| compound | symmetry | case | functional | result |
|---|---|---|---|---|
| Ba2ZrNbO6 | P4/mmm | neutral Ba vacancy, 30-atom cell | DFT (PBE) | density of electronic states g(E) within roughly 0.4 eV on either side of the Fermi level 0.093 states/eV per atom |
| Mo2WNbGe4Si4 | #1 | - | AM05 | density of electronic states g(E) within roughly 0.4 eV on either side of the Fermi level 0.260 states/eV per atom; excess enthalpy over a mechanical mixture of Cm WMoGe2Si2 and Cm NbMoGe2Si2 -0.347 meV atom⁻¹ |
| Zr3HfCN3 | #160 | sulfur substituting for nitrogen (S_{N}) (site 2 of 3), substitution level 1/12 | r2SCAN meta-GGA | density of electronic states g(E) within roughly 0.4 eV on either side of the Fermi level 0.255 states/eV per atom |
| ZrTiSe2S2 | P3m1 | I substituting for S (site 3 of 4), 1 in 12 | PBE+D3(BJ) | density of electronic states g(E) within roughly 0.4 eV on either side of the Fermi level 0.295 states/eV per atom |